First-principles data

## non-crystalline SiO2 layer over a non-crystalline InGaZnO4 underlayer, O vacancy with added N (charge +5; 0.5 Å into the amorphous InGaZnO4 from the interface; nearest its centre are N at 0.0 Å, O at 1.2 Å and O at 1.4 Å) in a stack
PBEsol on HSE06 geometries results
remark: atoms' shifts narrowly missed their lab check; one small model of the interface; includes a wider rearrangement of the stack; an unsure alignment; atoms move off their sites; the passivant doesn't stay bonded at the defect
defect-induced O 1s core-level binding energy shift (initial-state approximation, single atom at 3.5 Å from the defect centre, higher-valued of 2 groups there): 0.80 eV
defect-induced Si 2p BE shift in the initial-state approximation (one atom, 3.5 Å from the defect center): 1.18 eV
defect-induced O 1s BE shift in the initial-state approximation (one atom, 3.6 Å from the defect center): 0.12 eV
defect-induced Zn 2p BE shift in the initial-state approximation (one atom, 3.7 Å from the defect center): 0.33 eV

## non-crystalline Hf0.5Zr0.5O2 layer over a non-crystalline SiO2 underlayer, O vacancy (charge 0; 2.7 Å into the amorphous Hf0.5Zr0.5O2 from the interface; nearest its centre are Zr at 1.9 Å, O at 2.0 Å and Hf at 2.0 Å) in a stack
PBEsol on HSE06 geometries results
remark: atoms' shifts narrowly missed their lab check; one small model of the interface
defect-induced initial-state O 1s binding-energy shift for one atom 2.9 Å from the defect center (lower-valued of 2 site types at that distance): -0.06 eV
defect-induced O 1s core-level binding energy shift (initial-state approximation, single atom at 2.9 Å from the defect centre, higher-valued of 2 groups there): 0.16 eV
defect-induced O 1s BE shift in the initial-state approximation (one atom, 3.0 Å from the defect center): 0.00 eV
defect-induced O 1s core-level binding energy shift (initial-state approximation, mean of 2 atoms at 3.1 Å from the defect centre, lower-valued of 2 groups there): -0.08 eV
defect-induced O 1s core-level binding energy shift (initial-state approximation, single atom at 3.1 Å from the defect centre, higher-valued of 2 groups there): 0.02 eV
defect-induced O 1s BE shift in the initial-state approximation (one atom, 3.2 Å from the defect center): -0.16 eV